Computed values

With RPBE, we obtain for 3C-SiC (-1.2% uniaxial strain along [001]) an E_strain of 1.540 meV/atom and an axial stress under uniaxial loading (tensile positive) of -3.726 GPa.
With r²SCAN+D4, we obtain for Sb2S3 [R-3m] (+1.5% biaxial strain in the (0001) plane) an E_strain of 3.770 meV/atom and an average in-plane normal stress (+ tensile, − compressive) of 1.647 GPa.
Calculations on FePtPdNi [Pmmm] (+2% uniaxial strain along [001]) with EAM (force field) yield an E_strain of 1.425 meV/atom and an axial stress under uniaxial loading (tensile positive) of 1.727 GPa.
Calculations on BaSrNiAsO6 [F-43m] (+3% uniaxial strain along [001], other dimensions held) with PET-MAD-S 1.6 (machine-learned potential) yield an E_strain of 4.533 meV/atom and an axial stress under uniaxial loading (tensile positive) of 3.153 GPa.
Calculations on Zn5S3SeTe [Imm2] (-1.5% biaxial strain in the (001) plane) with GGA-PBEsol yield an E_strain of 2.826 meV/atom and an average in-plane normal stress (+ tensile, − compressive) of -1.322 GPa.
Calculations on CaCdZn2O4 [Amm2] (+3% biaxial strain in the (010) plane) with PET-OMat-S+D3(BJ) (machine-learned potential) yield an E_strain of 13.21 meV/atom and an average in-plane normal stress (+ tensile, − compressive) of 4.651 GPa.
Calculations on Au5Ag [P2/m] (+1.2% biaxial strain in the (001) plane) with GGA-PBEsol (remark: doubtful) yield an E_strain of 3.805 meV/atom.
With PET-OMAD-S (machine-learned potential), we obtain for Li7NbO6 [R3] (+2% biaxial strain in the (10-10) plane) an E_strain of 4.055 meV/atom and an average in-plane normal stress (+ tensile, − compressive) of 3.455 GPa.